First-principles data

a-InGaZnO₄ at a low density of 5.53 g/cm³, Zn atom (bonded to 4 O; 3.43 Å from the defect) at an O vacancy holding one H (charge +1; as H on metal; the missing O was bonded to 1 Ga and 3 Zn; nearest metals Ga at 1.9 Å, Zn at 2.1 Å, Zn at 2.7 Å, Zn at 3.3 Å and Zn at 3.4 Å) / r²SCAN (remark: not checked against measurements; a learned potential made the glass; without the cell's charged background, about 0.2 eV higher per unit of positive charge; with the core hole its sign may differ) / initial-state Zn 1s core-level binding energy shift relative to the Zn average in the defect-free film -0.06 eV / initial-state ΔBE(Zn 1s) vs. the same atom without the defect -0.03 eV